Relaxed structures from a DFT study of the reaction O-SiMe2Cl* + O3 → O-SiMeCl(OOOMe)* (oxidant's insertion; following O-H* + SiMe2Cl2 → O-SiMe2Cl* + HCl; the grafted Si is bonded to one O of the surface) on α-cristobalite SiO2(101) with 4.9 single silanols per nm²

They can include metastable forms and reference structures, such as a clean host or a free molecule. Learned potentials proposed many of the starting structures, and made any amorphous part.

A slab (C2ClH21O64Si33), relaxed in r2SCAN+rVV10 with the first 40 atoms held:
121
Lattice="12.8567 0 0 -2.0524 12.6918 0 0 0 25" pbc="T T F"
H 7.08 2.814 6
H 3.353 5.987 6
H -0.375 9.16 6
H 8.755 12.333 6
H 1.73 0.184 6.474
H 10.859 3.357 6.474
H 7.132 6.53 6.474
H 3.405 9.703 6.474
O 5.86 1.102 7.332
O 2.133 4.275 7.332
O 11.262 7.448 7.332
O 7.535 10.621 7.332
Si 6.589 2.542 7.355
Si 2.862 5.715 7.355
Si -0.866 8.888 7.355
Si 8.264 12.061 7.355
Si 2.254 0.294 7.843
O 9.266 0.518 7.774
Si 11.383 3.467 7.843
O 5.539 3.691 7.774
Si 7.656 6.64 7.843
O 1.812 6.864 7.774
Si 3.929 9.813 7.843
O 10.942 10.037 7.774
O 0 2.816 7.898
O 9.129 5.989 7.898
O 5.402 9.162 7.898
O 1.675 12.335 7.898
Si 5.232 0.017 8.345
O 2.383 1.84 8.29
Si 1.505 3.19 8.345
O 11.512 5.013 8.29
Si 10.634 6.363 8.345
O 7.785 8.186 8.29
Si 6.907 9.536 8.345
O 4.058 11.358 8.29
O 7.806 2.577 8.414
O 4.078 5.75 8.414
O 0.351 8.923 8.414
O 9.48 12.096 8.414
Si 10.776 11.239 8.844
Si 9.108 1.718 8.854
O 10.408 2.676 8.863
Si 5.377 4.893 8.856
O 6.681 5.846 8.864
Si 1.647 8.064 8.851
O 2.952 9.018 8.865
O -0.773 12.188 8.866
O 5.255 0.638 9.839
O 1.542 3.836 9.82
O 10.647 7.001 9.828
O 6.957 10.162 9.827
O 1.431 7.492 10.346
O 10.533 10.664 10.33
O 8.943 1.135 10.352
O 5.18 4.338 10.361
O 0.137 2.123 11.217
Si 4.639 0.38 11.307
Si 0.891 3.555 11.261
O 9.249 5.33 11.282
Si 10.019 6.753 11.292
O 5.51 8.502 11.264
Si 6.321 9.905 11.281
O 1.817 11.645 11.281
O -0.146 4.737 11.622
O 5.306 11.116 11.612
O 3.616 1.57 11.685
O 9.005 7.951 11.661
Si 11.091 10.841 11.834
Si 9.446 1.343 11.88
Si 5.691 4.522 11.889
Si 1.955 7.648 11.868
O -0.3 10.169 11.936
O 3.433 7.031 12.02
O 10.922 0.729 12.115
O 7.161 3.89 12.072
O -1.599 12.397 12.238
O 9.551 2.906 12.256
O 5.8 6.077 12.317
O 2.07 9.205 12.306
Si 1.211 10.57 12.322
O 5.813 0.386 12.422
Si 12.475 1.084 12.355
O 2.056 3.574 12.38
Si 8.696 4.272 12.384
O 11.212 6.768 12.384
Si 4.956 7.45 12.37
O 7.475 9.912 12.408
O 8.405 0.557 12.837
Si 3.38 2.741 12.783
O 4.661 3.72 12.848
Si -0.354 5.874 12.758
O 0.938 6.848 12.841
Si 8.814 9.089 12.806
O 10.086 10.088 12.843
Si 5.1 12.23 12.762
O -0.147 1.762 13.821
O 1.272 11.238 13.79
O 8.808 4.899 13.874
O 5.143 8.081 13.857
H 5.041 9.033 13.977
H 0.771 1.785 14.125
O 4.915 11.392 14.145
O 2.99 2.12 14.235
H 9.689 5.086 14.217
O -0.689 5.177 14.189
H -0.394 4.27 14.318
O 8.695 8.467 14.291
H 7.938 7.904 14.475
H 3.623 1.571 14.714
H 4.453 11.817 14.877
Si 1.235 11.049 15.402
H 1.327 8.612 15.526
H 2.953 9.294 15.508
H -1.165 10.691 15.68
H -0.778 12.413 15.705
C 1.947 9.427 15.909
C -0.447 11.43 16.046
Cl 2.525 12.557 16.124
H 1.994 9.338 16.995
H -0.47 11.419 17.137

A slab (C2ClH21O67Si33), relaxed in r2SCAN+rVV10 with the first 40 atoms held:
124
Lattice="12.8567 0 0 -2.0524 12.6918 0 0 0 25" pbc="T T F"
H 7.08 2.814 6
H 3.353 5.987 6
H -0.375 9.16 6
H 8.755 12.333 6
H 1.73 0.184 6.474
H 10.859 3.357 6.474
H 7.132 6.53 6.474
H 3.405 9.703 6.474
O 5.86 1.102 7.332
O 2.133 4.275 7.332
O 11.262 7.448 7.332
O 7.535 10.621 7.332
Si 6.589 2.542 7.355
Si 2.862 5.715 7.355
Si -0.866 8.888 7.355
Si 8.264 12.061 7.355
Si 2.254 0.294 7.843
O 9.266 0.518 7.774
Si 11.383 3.467 7.843
O 5.539 3.691 7.774
Si 7.656 6.64 7.843
O 1.812 6.864 7.774
Si 3.929 9.813 7.843
O 10.942 10.037 7.774
O 0 2.816 7.898
O 9.129 5.989 7.898
O 5.402 9.162 7.898
O 1.675 12.335 7.898
Si 5.232 0.017 8.345
O 2.383 1.84 8.29
Si 1.505 3.19 8.345
O 11.512 5.013 8.29
Si 10.634 6.363 8.345
O 7.785 8.186 8.29
Si 6.907 9.536 8.345
O 4.058 11.358 8.29
O 7.806 2.577 8.414
O 4.078 5.75 8.414
O 0.351 8.923 8.414
O 9.48 12.096 8.414
Si 10.775 11.238 8.847
Si 9.109 1.72 8.854
O 10.408 2.678 8.863
Si 5.379 4.894 8.855
O 6.681 5.848 8.863
Si 1.65 8.064 8.851
O 2.951 9.022 8.865
O -0.773 12.187 8.867
O 5.228 0.615 9.85
O 1.522 3.845 9.815
O 10.669 7.014 9.818
O 6.937 10.182 9.82
O 1.455 7.479 10.343
O 10.528 10.66 10.335
O 8.951 1.151 10.358
O 5.203 4.333 10.362
O 0.144 2.128 11.242
O 9.216 5.343 11.216
O 5.469 8.533 11.232
Si 4.615 0.42 11.333
Si 0.869 3.577 11.259
Si 9.998 6.76 11.255
Si 6.269 9.942 11.264
O 1.738 11.717 11.385
O -0.19 4.748 11.606
O 8.973 7.957 11.591
O 5.266 11.159 11.6
O 3.631 1.656 11.67
Si 9.438 1.374 11.89
Si 5.69 4.561 11.892
Si 1.937 7.671 11.877
Si 11.047 10.831 11.854
O -0.346 10.168 12
O 7.158 3.939 12.142
O 3.417 7.074 12.101
O 10.91 0.768 12.151
O 9.546 2.942 12.258
O 5.815 6.129 12.259
O 2.04 9.237 12.263
O -1.647 12.385 12.263
O 5.804 0.421 12.429
Si 12.469 1.098 12.383
O 2.041 3.646 12.365
Si 8.707 4.314 12.367
O 11.156 6.773 12.385
Si 4.95 7.489 12.364
O 7.432 9.941 12.387
Si 1.165 10.585 12.382
Si -0.392 5.891 12.74
Si 8.741 9.068 12.748
O 8.383 0.609 12.84
Si 3.363 2.81 12.78
O 0.899 6.858 12.813
O 10.02 10.06 12.84
Si 5.09 12.265 12.776
O 4.642 3.799 12.86
O -0.124 1.766 13.846
O 8.939 5.014 13.824
O 5.113 8.186 13.828
O 1.246 11.15 13.898
H 0.803 1.807 14.128
O 2.96 2.187 14.218
H 9.847 4.978 14.157
O -0.757 5.195 14.168
H 6.008 8.217 14.189
O 8.41 8.337 14.163
O 4.984 11.553 14.224
H 8.715 7.429 14.274
H 4.715 10.629 14.255
H -0.332 4.357 14.378
H 3.628 1.684 14.719
H -1.596 10.694 15.176
Si 0.829 10.723 15.408
O 4.733 0.656 15.618
H 6.591 1.391 15.616
H -1.017 12.314 15.588
Cl 1.085 8.712 15.654
C -0.884 11.25 15.793
C 5.943 0.9 16.342
O 3.788 0.067 16.498
O 1.967 11.313 16.488
H 4.333 12.645 16.645
H -1.123 11.063 16.841
H 5.746 1.555 17.191

A slab (C2ClH21O67Si33), relaxed in r2SCAN+rVV10 with the first 40 atoms held:
124
Lattice="12.8567 0 0 -2.0524 12.6918 0 0 0 25" pbc="T T F"
H 7.08 2.814 6
H 3.353 5.987 6
H -0.375 9.16 6
H 8.755 12.333 6
H 1.73 0.184 6.474
H 10.859 3.357 6.474
H 7.132 6.53 6.474
H 3.405 9.703 6.474
O 5.86 1.102 7.332
O 2.133 4.275 7.332
O 11.262 7.448 7.332
O 7.535 10.621 7.332
Si 6.589 2.542 7.355
Si 2.862 5.715 7.355
Si -0.866 8.888 7.355
Si 8.264 12.061 7.355
Si 2.254 0.294 7.843
O 9.266 0.518 7.774
Si 11.383 3.467 7.843
O 5.539 3.691 7.774
Si 7.656 6.64 7.843
O 1.812 6.864 7.774
Si 3.929 9.813 7.843
O 10.942 10.037 7.774
O 0 2.816 7.898
O 9.129 5.989 7.898
O 5.402 9.162 7.898
O 1.675 12.335 7.898
Si 5.232 0.017 8.345
O 2.383 1.84 8.29
Si 1.505 3.19 8.345
O 11.512 5.013 8.29
Si 10.634 6.363 8.345
O 7.785 8.186 8.29
Si 6.907 9.536 8.345
O 4.058 11.358 8.29
O 7.806 2.577 8.414
O 4.078 5.75 8.414
O 0.351 8.923 8.414
O 9.48 12.096 8.414
Si 9.108 1.721 8.852
O 10.409 2.677 8.863
Si 5.378 4.891 8.852
O 6.679 5.848 8.864
Si 1.648 8.063 8.85
O 2.951 9.019 8.866
Si 10.776 11.238 8.851
O -0.773 12.188 8.866
O 5.255 0.654 9.83
O 1.527 3.832 9.823
O 10.683 7.017 9.815
O 6.91 10.16 9.836
O 5.192 4.303 10.346
O 1.443 7.47 10.339
O 10.543 10.665 10.342
O 8.94 1.158 10.355
O 0.137 2.126 11.248
O 9.227 5.331 11.191
Si 10.006 6.749 11.247
O 1.786 11.674 11.243
Si 4.619 0.405 11.291
Si 0.886 3.561 11.273
O 5.484 8.522 11.312
Si 6.284 9.929 11.305
O -0.154 4.746 11.629
O 8.976 7.941 11.583
O 3.592 1.596 11.658
O 5.297 11.149 11.674
Si 9.437 1.379 11.882
Si 5.691 4.515 11.872
Si 1.942 7.656 11.867
Si 11.07 10.833 11.862
O -0.31 10.192 11.989
O 10.903 0.75 12.122
O 7.17 3.907 12.096
O 3.409 7.03 12.078
O 5.806 6.081 12.238
O 2.061 9.223 12.249
O 9.57 2.946 12.257
Si 8.709 4.306 12.34
Si 1.218 10.595 12.301
O -1.646 12.388 12.275
O 5.783 0.423 12.411
Si 12.455 1.091 12.383
O 2.058 3.607 12.384
O 11.161 6.759 12.381
Si 4.94 7.437 12.392
O 7.47 9.927 12.405
O 8.374 0.635 12.837
Si 3.373 2.751 12.776
O 4.662 3.725 12.838
Si -0.382 5.892 12.751
O 0.895 6.884 12.834
Si 8.778 9.045 12.754
O 10.059 10.032 12.839
Si 5.077 12.294 12.796
O -0.179 1.773 13.845
O 8.91 5.034 13.791
O 1.387 11.268 13.764
O 5.037 8.024 13.896
H 0.714 1.709 14.21
O 2.989 2.12 14.222
H 9.805 4.981 14.154
O -0.745 5.208 14.186
H 8.61 7.333 14.175
H 5.889 8.341 14.214
O 8.506 8.293 14.169
O 4.9 11.555 14.224
H -0.35 4.351 14.381
H 3.575 1.498 14.668
H 4.526 12.046 14.96
H 1.939 8.463 15.224
H 10.984 8.972 15.16
H 3.415 9.437 15.295
Si 1.431 10.832 15.322
C 2.404 9.332 15.693
O -0.188 10.759 15.694
H 11.113 7.339 15.87
C 11.114 8.409 16.083
Cl 2.278 12.47 16.29
O -0.445 8.649 16.631
H 10.336 8.662 16.804
H 2.453 9.151 16.766
O -0.344 10.013 16.961

A slab (C2ClH21O67Si33), relaxed in r2SCAN+rVV10 with the first 40 atoms held:
124
Lattice="12.8567 0 0 -2.0524 12.6918 0 0 0 25" pbc="T T F"
H 7.08 2.814 6
H 3.353 5.987 6
H -0.375 9.16 6
H 8.755 12.333 6
H 1.73 0.184 6.474
H 10.859 3.357 6.474
H 7.132 6.53 6.474
H 3.405 9.703 6.474
O 5.86 1.102 7.332
O 2.133 4.275 7.332
O 11.262 7.448 7.332
O 7.535 10.621 7.332
Si 6.589 2.542 7.355
Si 2.862 5.715 7.355
Si -0.866 8.888 7.355
Si 8.264 12.061 7.355
Si 2.254 0.294 7.843
O 9.266 0.518 7.774
Si 11.383 3.467 7.843
O 5.539 3.691 7.774
Si 7.656 6.64 7.843
O 1.812 6.864 7.774
Si 3.929 9.813 7.843
O 10.942 10.037 7.774
O 0 2.816 7.898
O 9.129 5.989 7.898
O 5.402 9.162 7.898
O 1.675 12.335 7.898
Si 5.232 0.017 8.345
O 2.383 1.84 8.29
Si 1.505 3.19 8.345
O 11.512 5.013 8.29
Si 10.634 6.363 8.345
O 7.785 8.186 8.29
Si 6.907 9.536 8.345
O 4.058 11.358 8.29
O 7.806 2.577 8.414
O 4.078 5.75 8.414
O 0.351 8.923 8.414
O 9.48 12.096 8.414
Si 10.777 11.238 8.847
Si 9.108 1.719 8.854
O 10.408 2.678 8.863
Si 5.378 4.893 8.854
O 6.68 5.848 8.864
Si 1.65 8.066 8.855
O 2.953 9.021 8.864
O -0.774 12.191 8.865
O 5.223 0.618 9.85
O 1.517 3.839 9.819
O 10.656 7.011 9.821
O 6.948 10.173 9.82
O 10.551 10.654 10.331
O 8.94 1.148 10.354
O 5.193 4.327 10.357
O 1.46 7.51 10.363
O 9.204 5.333 11.22
O 5.416 8.539 11.202
Si 6.232 9.94 11.238
Si 4.589 0.412 11.323
O 0.092 2.16 11.252
Si 0.854 3.59 11.262
Si 9.974 6.757 11.255
O 1.703 11.712 11.346
O 5.242 11.175 11.533
O -0.178 4.789 11.597
O 8.935 7.947 11.587
O 3.61 1.651 11.668
Si 9.407 1.362 11.892
Si 5.669 4.559 11.89
Si 1.914 7.708 11.906
Si 11.031 10.845 11.863
O 7.137 3.948 12.147
O -0.367 10.188 12.057
O 10.88 0.76 12.163
O 5.784 6.133 12.242
O 3.389 7.107 12.159
O -1.672 12.407 12.243
O 9.513 2.929 12.266
O 2.015 9.267 12.323
O 5.762 0.399 12.437
Si 12.437 1.109 12.385
O 2.022 3.638 12.374
Si 8.688 4.309 12.374
O 11.129 6.782 12.389
Si 4.937 7.5 12.357
O 7.363 9.921 12.394
Si 1.144 10.625 12.407
Si -0.41 5.913 12.743
Si 8.697 9.071 12.729
Si 5.052 12.24 12.746
O 8.35 0.58 12.826
Si 3.346 2.802 12.781
O 0.864 6.904 12.839
O 9.946 10.088 12.792
O 4.617 3.8 12.854
O 8.926 5.009 13.828
O 5.183 8.207 13.811
O -0.163 1.763 13.855
O 1.261 11.273 13.881
H 5.098 10.495 14.128
O 4.885 11.435 14.141
H 0.753 1.746 14.17
O 2.941 2.178 14.221
H 9.831 4.962 14.166
O -0.769 5.197 14.161
H 6.087 8.144 14.153
O 8.368 8.357 14.156
H 8.758 7.49 14.32
H -0.343 4.357 14.362
H 3.562 1.626 14.717
H 9.57 11.617 14.975
O -1.536 10.661 15.116
H 3.327 9.446 15.268
Si 1.611 11.187 15.457
H 1.765 8.793 15.769
C 10.271 11.375 15.773
C 2.46 9.626 15.902
Cl 4.733 0.176 15.994
O -0.593 10.284 16.079
H 10.664 12.291 16.215
O 0.25 11.478 16.374
H 9.795 10.744 16.524
H 2.782 9.642 16.944

A slab (C2ClH21O67Si33), relaxed in r2SCAN+rVV10 with the first 40 atoms held:
124
Lattice="12.8567 0 0 -2.0524 12.6918 0 0 0 25" pbc="T T F"
H 7.08 2.814 6
H 3.353 5.987 6
H -0.375 9.16 6
H 8.755 12.333 6
H 1.73 0.184 6.474
H 10.859 3.357 6.474
H 7.132 6.53 6.474
H 3.405 9.703 6.474
O 5.86 1.102 7.332
O 2.133 4.275 7.332
O 11.262 7.448 7.332
O 7.535 10.621 7.332
Si 6.589 2.542 7.355
Si 2.862 5.715 7.355
Si -0.866 8.888 7.355
Si 8.264 12.061 7.355
Si 2.254 0.294 7.843
O 9.266 0.518 7.774
Si 11.383 3.467 7.843
O 5.539 3.691 7.774
Si 7.656 6.64 7.843
O 1.812 6.864 7.774
Si 3.929 9.813 7.843
O 10.942 10.037 7.774
O 0 2.816 7.898
O 9.129 5.989 7.898
O 5.402 9.162 7.898
O 1.675 12.335 7.898
Si 5.232 0.017 8.345
O 2.383 1.84 8.29
Si 1.505 3.19 8.345
O 11.512 5.013 8.29
Si 10.634 6.363 8.345
O 7.785 8.186 8.29
Si 6.907 9.536 8.345
O 4.058 11.358 8.29
O 7.806 2.577 8.414
O 4.078 5.75 8.414
O 0.351 8.923 8.414
O 9.48 12.096 8.414
Si 1.648 8.063 8.844
Si 10.777 11.24 8.847
Si 9.108 1.72 8.852
O 10.408 2.676 8.862
Si 5.376 4.893 8.853
O 6.68 5.846 8.864
O 2.95 9.02 8.867
O -0.772 12.189 8.865
O 5.263 0.645 9.835
O 1.552 3.839 9.82
O 10.656 6.997 9.831
O 6.924 10.157 9.832
O 8.942 1.141 10.349
O 1.433 7.45 10.322
O 10.553 10.675 10.341
O 5.174 4.326 10.353
O 0.142 2.139 11.219
Si 4.645 0.418 11.305
Si 0.897 3.57 11.262
O 9.217 5.363 11.285
Si 10.017 6.768 11.295
O 5.479 8.535 11.316
Si 6.301 9.931 11.301
O 1.795 11.7 11.3
O -0.137 4.757 11.611
O 5.307 11.16 11.635
O 3.629 1.621 11.66
O 9.028 7.987 11.654
Si 1.958 7.645 11.835
Si 9.449 1.374 11.871
Si 5.696 4.528 11.874
Si 11.097 10.86 11.852
O 3.426 7.012 12.031
O -0.291 10.198 11.978
O 10.921 0.748 12.105
O 7.156 3.871 12.056
O 9.57 2.941 12.227
O 2.098 9.217 12.185
O 5.828 6.089 12.263
Si 1.238 10.572 12.305
O -1.601 12.419 12.254
O 5.81 0.43 12.425
Si 12.469 1.105 12.356
O 2.055 3.597 12.392
Si 8.682 4.285 12.375
O 11.196 6.747 12.405
Si 4.949 7.437 12.386
O 7.484 9.946 12.396
O 8.402 0.619 12.84
Si 3.387 2.769 12.777
Si -0.342 5.883 12.759
O 0.923 6.895 12.827
Si 8.811 9.116 12.804
Si 5.104 12.283 12.78
O 4.655 3.764 12.854
O 10.092 10.103 12.856
O -0.173 1.802 13.817
O 1.39 11.141 13.82
O 8.758 4.888 13.875
O 5.136 7.979 13.902
H 0.73 1.781 14.161
O 3.021 2.117 14.225
H -0.471 4.212 14.234
O -0.581 5.17 14.2
H 9.603 5.205 14.209
H 4.587 8.709 14.219
O 4.932 11.484 14.176
O 8.659 8.473 14.278
H 7.803 8.094 14.499
H 3.631 1.495 14.633
H 2.801 6.75 14.802
H 4.563 11.926 14.947
O 2.751 9.367 15.148
Si 1.623 10.587 15.32
H -0.4 9.275 15.59
C 2.606 6.518 15.848
H 1.873 5.715 15.915
C 0.074 10.083 16.152
H -0.617 10.928 16.187
H 3.526 6.262 16.373
Cl 2.489 12.167 16.35
O 1.958 7.626 16.488
O 2.829 8.714 16.496
H 0.256 9.734 17.167
